Calculations on N substituting for O (4-fold site) in HgWO4 (space group C2/c) (1 in 16) with LMBJ yield a net spin moment of the cell of 1 μB and a largest spin moment on one atom of 0.628 μB.
Calculations on a Ti dopant on an Al site (4-fold site) in C2A (Ca₂Al₂O₅) (space group Ima2) (on 1 of 8 sublattice sites) with r²SCAN+rVV10 yield a net spin moment of the cell of 1 μB and a largest spin moment on one atom of 0.610 μB.
With SOGGA, we obtain for a neutral Cu interstitial in CsMnO6At (space group P312) (27-atom cell) a net spin moment of the cell of 8 μB and a largest spin moment on one atom of 2.425 μB.
With r²SCAN, we obtain for an In dopant on a Ge site (6-fold site) in CaGe₂O₅ (space group Pbam) (on 1 of 8 sublattice sites) a net spin moment of the cell of 1 μB and a largest spin moment on one atom of 0.216 μB.
With AM05, we obtain for an As dopant on a Se site (site 2 of 3) in Cd₃SSe₃Zn (space group P3m1) (on 1 of 12 sublattice sites) (remark: doubtful: the moment doesn't fit the electron count, so bands are partly filled on this k-mesh) a net spin moment of the cell of 0.556 μB and a largest spin moment on one atom of 0.129 μB.
Calculations on a neutral missing Li atom in hexagonal potassium lithium sulphate (42 atoms per supercell) with vdW-DF-C09 yield a net spin moment of the cell of 0.991 μB and a largest spin moment on one atom of 0.095 μB.
Calculations on a Re dopant on a Mg site in ringwoodite (dimagnesium silicate) (on 1 of 8 sublattice sites) with r²SCAN yield a net spin moment of the cell of 1 μB.
Calculations on Ru substituting for Ga in GaS (space group R-3m) (1 in 14) with r²SCAN+D3(BJ)-ATM yield a net spin moment of the cell of 1 μB and a largest spin moment on one atom of 0.587 μB.